{"compound": "low-density a-InGaZnO4 (ρ = 5.53 g/cm³)", "system": "Ga atom (bonded to 4 O; 2.82 Å from the defect) at interstitial H (charge +1; as a hydroxyl; nearest metals Ga at 2.3 Å, Zn at 2.3 Å, Zn at 2.7 Å, Ga at 2.8 Å and In at 3.0 Å)", "method": "LAK on r2SCAN geometries", "remark": "such values missed their lab check; a learned potential made the glass", "quadrupole coupling C_Q of ⁷¹Ga [MHz]": 15.4}
{"compound": "amorphous Ga2O3", "system": "Ga atom (bonded to 4 O at 1.82 to 1.88 Å), defect-free, quenched sample 7", "method": "LAK on r2SCAN geometries", "remark": "such values missed their lab check; a learned potential made the glass", "quadrupole coupling C_Q of ⁷¹Ga [MHz]": 30.4}
{"compound": "a-GaZnO (Ga:Zn = 1:1)", "system": "Ga atom (bonded to 5 O; 3.48 Å from the defect) at interstitial H (charge -1; as H on metal; nearest metals Ga at 1.6 Å, Zn at 2.2 Å, Ga at 2.5 Å, Zn at 2.9 Å and Zn at 3.0 Å)", "method": "HSE06 on r2SCAN geometries", "remark": "such values missed their lab check; a learned potential made the glass; usually not the lowest form at this charge", "quadrupole coupling C_Q of ⁷¹Ga [MHz]": -25.4}
{"compound": "a-GaZnO (Ga:Zn = 5:1)", "system": "Ga atom (bonded to 4 O; 3.81 Å from the defect) at an O vacancy holding one H (charge +1; as H on metal; the missing O was bonded to 3 Ga; nearest metals Ga at 1.6 Å, Ga at 1.9 Å, Ga at 2.3 Å, Ga at 3.2 Å and Ga at 3.6 Å)", "method": "HSE06 on r2SCAN geometries", "remark": "such values missed their lab check; a learned potential made the glass; includes a lasting rearrangement of the glass", "quadrupole coupling C_Q of ⁷¹Ga [MHz]": -14.8}
{"compound": "amorphous In-Ga-Zn oxide (In:Ga:Zn = 1:4:1)", "system": "Ga atom (bonded to 4 O; 3.76 Å from the defect) at an O vacancy (charge 0; the missing O was bonded to 2 Ga and 1 Zn; nearest metals Ga at 1.5 Å, Ga at 1.6 Å, Zn at 2.7 Å, Ga at 3.0 Å and Ga at 3.5 Å)", "method": "HSE06 on r2SCAN geometries", "remark": "such values missed their lab check; a learned potential made the glass", "quadrupole coupling C_Q of ⁷¹Ga [MHz]": 21.1}
{"compound": "amorphous In-Ga oxide (In:Ga = 2:1)", "system": "Ga atom (neighbours O at 1.83, 1.85 and 1.90 Å; H at 1.58 Å; nearest metal Ga at 3.01 Å; 1.58 Å from the defect) at an O vacancy holding two H (charge 0; as two H on metals; the missing O was bonded to 2 In and 2 Ga; nearest metals Ga at 2.0 Å, Ga at 2.0 Å, In at 2.6 Å, In at 2.6 Å and Ga at 3.5 Å)", "method": "HSE06 on r2SCAN geometries", "remark": "such values missed their lab check; a learned potential made the glass", "quadrupole coupling C_Q of ⁷¹Ga [MHz]": 12.0, "field-gradient asymmetry η": 0.76}
{"compound": "amorphous In-Ga oxide (In:Ga = 1:2)", "system": "Ga atom (bonded to 4 O at 1.85 to 1.89 Å), defect-free, quenched sample 5", "method": "r2SCAN with semicore states", "remark": "such values missed their lab check; a learned potential made the glass", "quadrupole coupling C_Q of ⁷¹Ga [MHz]": 13.3}
{"compound": "amorphous In-Ga-Zn-O (In:Ga:Zn = 2:3:1)", "system": "Ga atom (bonded to 4 O at 1.79 to 1.95 Å), defect-free, quenched sample 4", "method": "LAK on r2SCAN geometries", "remark": "such values missed their lab check; a learned potential made the glass", "quadrupole coupling C_Q of ⁷¹Ga [MHz]": -17.8}
{"compound": "amorphous In-Ga-Zn-O (In:Ga:Zn = 10:1:1)", "system": "Ga atom (bonded to 4 O; to 5 O without the defect; 3.09 Å from the defect) at interstitial H (charge -1; as a hydroxyl; nearest metals In at 2.5 Å, In at 2.6 Å, In at 2.7 Å, In at 2.7 Å and In at 3.0 Å)", "method": "LAK on r2SCAN geometries", "remark": "such values missed their lab check; a learned potential made the glass; it may ionize in a larger cell; metals trap two of the electrons, and in HSE06 such forms are almost never as stable as charge +1; includes a lasting rearrangement of the glass", "quadrupole coupling C_Q of ⁷¹Ga [MHz]": 13.6}
{"compound": "amorphous In-Ga-Zn-O (In:Ga:Zn = 3:2:1)", "system": "Ga atom (bonded to 4 O at 1.84 to 1.88 Å), defect-free, quenched sample 5", "method": "LAK on r2SCAN geometries", "remark": "such values missed their lab check; a learned potential made the glass", "quadrupole coupling C_Q of ⁷¹Ga [MHz]": 10.0}
{"compound": "a-InGaO (In:Ga = 1:5)", "system": "Ga atom (neighbours O at 1.85, 1.93, 1.95 and 2.05 Å; H at 1.65 Å; nearest metal Ga at 2.85 Å; 1.65 Å from the defect) at an O vacancy with two H 4.0 and 5.8 Å away (charge +2; as one H on metal and a hydroxyl; the missing O was bonded to 3 Ga; the metals nearest to the vacant site are Ga at 2.1 Å, Ga at 2.2 Å, Ga at 2.6 Å, Ga at 2.8 Å and Ga at 3.0 Å)", "method": "HSE06 on r2SCAN geometries", "remark": "such values missed their lab check; a learned potential made the glass; includes a lasting rearrangement of the glass", "quadrupole coupling C_Q of ⁷¹Ga [MHz]": -16.2, "field-gradient asymmetry η": 0.81}
{"compound": "a-GaZnO (Ga:Zn = 1:5)", "system": "Ga atom (neighbours O at 1.83, 1.84, 1.89 and 1.90 Å; nearest metal Zn at 2.78 Å; 2.92 Å from the defect) at an O vacancy (charge +2; the missing O was bonded to 1 Ga and 2 Zn; nearest metals Zn at 1.8 Å, Zn at 1.8 Å, Ga at 2.9 Å, Zn at 3.1 Å and Zn at 3.5 Å)", "method": "LAK on r2SCAN geometries", "remark": "such values missed their lab check; a learned potential made the glass", "quadrupole coupling C_Q of ⁷¹Ga [MHz]": 23.6, "field-gradient asymmetry η": 0.65}
{"compound": "amorphous In-Ga-Zn oxide (In:Ga:Zn = 2:1:3)", "system": "Ga atom (bonded to 4 O; 2.53 Å from the defect) at an O vacancy holding two H (charge 0; as two H on metals; the missing O was bonded to 1 Ga and 3 Zn; nearest metals Zn at 1.9 Å, Zn at 2.0 Å, Zn at 2.5 Å, Ga at 3.2 Å and Zn at 3.3 Å)", "method": "HSE06 on r2SCAN geometries", "remark": "such values missed their lab check; a learned potential made the glass; the sign means little, as η is near 1", "quadrupole coupling C_Q of ⁷¹Ga [MHz]": -23.5}
{"compound": "amorphous In-Ga-Zn-O (In:Ga:Zn = 1:2:1)", "system": "Ga atom (bonded to 4 O at 1.82 to 1.91 Å), defect-free, quenched sample 5", "method": "LAK on r2SCAN geometries", "remark": "such values missed their lab check; a learned potential made the glass", "quadrupole coupling C_Q of ⁷¹Ga [MHz]": 11.8}
{"compound": "amorphous Ga-Zn oxide (Ga:Zn = 2:1)", "system": "Ga atom (bonded to 4 O; to 5 O without the defect; 3.90 Å from the defect) at interstitial H (charge -1; as a hydroxyl; nearest metals Ga at 2.4 Å, Ga at 2.4 Å, Ga at 2.7 Å, Zn at 2.8 Å and Ga at 3.1 Å)", "method": "HSE06 on r2SCAN geometries", "remark": "such values missed their lab check; a learned potential made the glass; metals trap two of the electrons; includes a lasting rearrangement of the glass; the sign means little, as η is near 1", "quadrupole coupling C_Q of ⁷¹Ga [MHz]": 11.1}
{"compound": "amorphous In-Ga-Zn-O (In:Ga:Zn = 2:1:2)", "system": "Ga atom (bonded to 5 O; 3.84 Å from the defect) at an O vacancy holding one H (charge -1; as H on metal; the missing O was bonded to 1 In, 1 Ga and 1 Zn; nearest metals Ga at 1.8 Å, Zn at 1.9 Å, Zn at 2.5 Å, In at 2.7 Å and Ga at 3.6 Å)", "method": "r²SCAN", "remark": "such values missed their lab check; a learned potential made the glass; it may ionize in a larger cell; metals trap two of the electrons, and in HSE06 such forms are almost never as stable as charge +1", "quadrupole coupling C_Q of ⁷¹Ga [MHz]": -20.3, "field-gradient asymmetry η": 0.82}